Within r²SCAN, a Ru_Si substitutional defect at the Σ5 (310)[001] symmetric tilt GB in NiSi$_{2}$ (fluorite) (solute swapped for a Si atom 1.1 Å from the plane of the boundary, one per 0.92 nm² of boundary area) (remark: not checked against measurements) is found to have a segregation energy from a substitutional site in bulk NiSi2 (negative if bound) of 0.31 eV.